When InAlTe2 [P63mc] is calculated with HSEsol, the E_f is -0.4 eV per atom.
When MnScN2 [C2/m] is calculated with DFT-r2SCAN, the E_f is -1.3 eV per atom.